formula & space group & case & theory & E_f [eV] \\
\hline
TaSi4C5 & P3m1 & neutral Si-on-Ta antisite, 40-atom cell, from the pure elements & PET-MAD-S 1.6 (machine-learned potential) & -0.41 \\